Compound, Space group, Functional, Result
Ba2GdAg5Se6, C2/m, r2SCAN+rVV10, b-axis electron effective mass 0.43 m_e; electron effective mass me* at 15° from a 0.76 m_e; effective electron mass at 15° to the ab-plane normal 2.9 m_e
Rb4Y3NpS8, R-3m, r2SCAN+rVV10, me* (∥ ab) 0.52 m_e; electron effective mass along the c axis 0.74 m_e
CsMgGaF6, Imma, r2SCAN meta-GGA, b-axis electron effective mass 0.53 m_e; effective mass of electrons along the crystallographic a axis 0.56 m_e; electron effective mass along the c axis 0.56 m_e
KNaNbCl6, P-31c, r2SCAN+rVV10, me* (∥ ab) 5.3 m_e; electron effective mass along the c axis 8.4 m_e
Au1 I4 K1, "P21/c, no. 14", r2SCAN+rVV10, b-axis electron effective mass 0.30 m_e; electron effective mass at 15° from [10−1] 0.47 m_e; electron effective mass at 7° from [101] 0.54 m_e
Ga1 Na3 Ni2 O6, "C2/m, no. 12", r2SCAN+U, b-axis electron effective mass 1.7 m_e; effective electron mass at 13° to the ab-plane normal 4.1 m_e; electron effective mass me* at 13° from a 12 m_e
beta-NaTiO(PO4), -, r2SCAN meta-GGA, electron effective mass along the c axis 8.3 m_e; b-axis electron effective mass 13 m_e
Mg3(BO3)(OH)3, P63/m, r2SCAN meta-GGA, me* (∥ ab) 0.90 m_e; electron effective mass along the c axis 0.72 m_e
F2 O1 V1, "P1, no. 1", r2SCAN+U, electron effective mass at 28° from [1−1−1] 3.7 m_e; electron effective mass at 25° from [11−1] 8.4 m_e; electron effective mass at 29° from the normal to the bc plane 37 m_e
As1 Cs1 Eu1 S3, "P21/c, no. 14", r2SCAN+rVV10, electron effective mass at 18° from the normal to the bc plane 1.3 m_e; electron m* at 18° relative to the c axis 1.9 m_e; b-axis electron effective mass 3.3 m_e
Ce2 H4 S1, "R-3m, no. 166", r2SCAN meta-GGA, me* (∥ ab) 7.1 m_e; electron effective mass along the c axis 3.3 m_e
Br6 K2 Mn1, "P21/c, no. 14", r2SCAN+U+rVV10, electron effective mass at 7° from the normal to the bc plane 0.62 m_e; b-axis electron effective mass 0.63 m_e; electron m* at 7° relative to the c axis 0.67 m_e